Simulation summary

We ran HISS on the SnPbSTe (010) surface (space group Cm, no. 8) (film thickness 10.7 Å) (remark: doubtful: it includes the strain energy of another functional's geometry) and found that its surface energy is 0.28 J/m².
We ran MACE-MPA-0 (machine-learned potential) on the AgLaOSe (100) surface (space group P4/nmm, no. 129) (film thickness 4.1 Å) and found that its surface energy is 0.60 J/m².
We ran r2SCAN on the In3Ti2 (110) surface (space group P4/m, no. 83) (film thickness 9.5 Å) and found that its surface energy is 1.31 J/m².
We ran PET-OMat-S (machine-learned potential) on the CoFeSb4 (110) surface (space group P2/m, no. 10) (film thickness 8.4 Å) and found that its surface energy is 0.74 J/m².